DFT results

compound & space group & method & result \\
\hline
Sc5SnBi4 & I4/m & r2SCAN+rVV10 & nearest neighbours (Sc–Sn) 2.93 Å; nearest neighbours (Sc–Bi) 2.98 Å \\
Nb2Rh3Pt & Cmmm & r2SCAN & plasma frequency 4.04 eV; rms Fermi velocity 3.58 ×10⁵ m/s; resistivity times mean free path 12.0 ×10⁻¹⁶ Ω m²; lowest plasma frequency 3.62 eV; highest plasma frequency 4.65 eV; resistivity times mean free path along best axis 9.22 ×10⁻¹⁶ Ω m² \\
Cu$_{3}$Au$_{8}$ & C2/m, no. 12 & r2SCAN & permittivity at 633 nm (ε1) -9.1; permittivity at 633 nm (ε2) 6.9 \\
HfP$_{2}$S$_{8}$ & C2/m, no. 12 & r2SCAN+rVV10 & field gradient Vzz (Hf) 12.0 ×10²¹ V/m²; field gradient's asymmetry (Hf) 0.71; quadrupole coupling size (Hf) 980 MHz; highest NQR line (Hf) 199 MHz; field gradient Vzz (P) 2.45 ×10²¹ V/m²; field gradient's asymmetry (P) 0.08 \\
Y4BeI5 & C2/m & r2SCAN+rVV10 & calculated band gap with spin-orbit coupling 0.00 eV \\
K3NpPu2O9 & P-3m1 & r2SCAN & energy above hull 45 meV/atom; cohesive energy 5.47 eV/atom; density 6.98 g/cm³; formation energy with spin-orbit coupling -2.931 eV/atom \\
CaMoO4 & I41/amd & r2SCAN & hole mass (in the ab plane) 5.6 m_e; hole mass (along c) 6.9 m_e \\
Na2PdCl6 & R-3 & r2SCAN+rVV10 shifted to the HSE06 gap & refractive index at 589 nm (across c) 2.34; refractive index at 589 nm (along c) 2.37 \\